First-principles data

Calculations on an In_Cd center in LiCdBO3 (P-6) (1 out of 6) with DFT-PBEsol (remark: doubtful) yield a total spin magnetic moment of the cell of 0.176 Bohr magnetons and a largest on-site spin moment of 0.020 Bohr magnetons.

With DFT-HSE06, we obtain for a (001)-oriented surface of FeZn2 (Cmcm) (12.6 Å thick) (remark: doubtful: it includes the strain energy of another functional's geometry) a surface energy γ of 1.12 J m⁻².

With DFT (LDA), we obtain for the (100) surface of Si2C (I-4m2) (8.1 Å film) an average DOS within approximately ±0.2 eV of the Fermi level of 0.177 states/eV per atom.

With r2SCAN+rVV10, we obtain for a neutral V_Br center (site 1 of 3) in MoBr4 (C2/m) (30-atom supercell, Mo-rich conditions) an E_f of 1.61 eV.

Calculations on a neutral Pt vacancy (site 3 of 3) in RhPt5In2 (Pbam) (32-atom cell) with SCAN yield an average DOS within approximately ±0.4 eV of the Fermi level of 0.708 states/eV per atom.

With DFT-r2SCAN, we obtain for a (10-10)-oriented surface of CaCu2Si (P6_3/mmc) (7.0 Å thick) a surface energy γ of 1.43 J m⁻².

Calculations on RuRh7Pt4 (P-3m1) with DFT-HSE06 yield an average DOS within approximately ±0.4 eV of the Fermi level of 1.001 states/eV per atom.

With DFT-r2SCAN, we obtain for a (100)-oriented surface of V5Mo2 (C2/m) (9.0 Å thick) a surface energy γ of 3.08 J m⁻².

With DFT-HSE06, we obtain for a (010)-oriented surface of HfPdSb (Pnma) (6.5 Å thick) an average DOS within approximately ±0.2 eV of the Fermi level of 0.321 states/eV per atom.

Calculations on the (100) surface of LaAg2Al2 (I4/mmm) (9.0 Å film) with DFT-PBEsol yield an electron work function of 3.79 eV.

Calculations on Zn5SeTe4 (Cm) with DFT-r2SCAN yield an average electron effective mass of 0.12 m0.

Calculations on Ge2Sb2Se5 (P-3m1) with DFT (LDA) (remark: doubtful: it includes the strain energy of another functional's geometry) yield a heat of formation of -0.24 eV/atom.

With DFT-r2SCAN, we obtain for Sr2Cu2CoO2Se2 (I4/mmm) (remark: doubtful: it includes the strain energy of another functional's geometry) a heat of formation of -1.49 eV/atom.

Calculations on a (010)-oriented surface of Ga2SeTe2 (Cc) (10.5 Å thick) with HISS yield a VBM depth below vacuum of 5.85 eV.

With DFT-PBEsol, we obtain for an O_B center in TiMoB4 (P6/mmm) (1 out of 16) a ΔE_sub of 1.10 eV.

With DFT-r2SCAN, we obtain for a neutral V_Na center in CsNaMg2Sb2 (P4mm) (cell size N_atoms = 24) a mean radial displacement of the defect's first coordination shell (positive outward) of -0.012 angstrom and a largest displacement of a host atom of 0.102 angstrom.